Calculated properties

[DD-PBE0 on HSE06 geometries] alpha-quartz silica, Ge-for-Si substitution adjacent to a C-for-O substitution (Ge_Si–C_O), charge -1, spin 1/2, about C1 symmetry, nucleus: O with 2 Si at 1.59 to 1.63 Å, 2.76 Å from the atom with the most spin: isotropic ¹⁷O HFCC = -6.28 MHz, axial component of the ¹⁷O hyperfine tensor, (A∥ − A_iso)/2 = -1.24 MHz, ¹⁷O C_Q = -5.24 MHz, ∫(ρ↑ − ρ↓) dV over the atom's Voronoi cell = 0.007 electrons